Computed values

Q: What does DFT-PBEsol give for the neutral Pt vacancy (V_{Pt}) (11-fold site) in platinum lead silicide (Pt₅PbSi) in P4/mmm (28-atom cell)?
A: The DOS near E_F (about ±0.4 eV) is 0.246 states/eV per atom.

Task: estimate the DFT-r2SCAN result for a Li-on-Ag substitution (Li_{Ag}) (next to 9 Ag and 1 Sc) in intermetallic ScAg₅ in P4/mmm (1 in 20).
Answer: DOS near E_F (about ±0.4 eV) 0.415 states/eV per atom

Q: What does EAM (force field) give for intermetallic W₂Mo₉ in C2/m?
A: The minimum optical phonon frequency ω_min at the Γ point (imaginary modes negative) is 89.07 cm-1.

Q: What does DFT-r2SCAN give for a (0001) slab of hexagonal Ni₃Sn (8.4 Å film) (remark: doubtful: the average over energy may be far from the value at the Fermi level itself, and can even change the other way)?
A: The DOS near E_F (about ±0.2 eV) is 1.139 states/eV per atom.